First-principles data

According to DFT-HSE06, tetragonal Co3Ga4Mn [P4/mmm] (remark: doubtful) has a Hill shear modulus of 58.41 GPa, an isotropic Young's modulus in the Voigt–Reuss–Hill (VRH) scheme of 145.9 GPa, a single-crystal elastic constant C11 of 162.1 GPa, a single-crystal elastic constant C12 of 69.90 GPa, a single-crystal elastic constant C13 of 67.14 GPa and a single-crystal elastic constant C33 of 142.0 GPa. According to r2SCAN+rVV10, orthorhombic IrN2PtSr2 [Pmmm] has a volume per atom of 18.6 Å³ per atom. At the DFT-PBEsol level, Ge3C [Imm2] shows a density of states within about 0.2 eV of the Fermi energy of 0.284 states/eV per atom. At the HISS+SOC level, Sn4S3Se [Pmmm] shows a volume per atom of 25.0 Å³ per atom.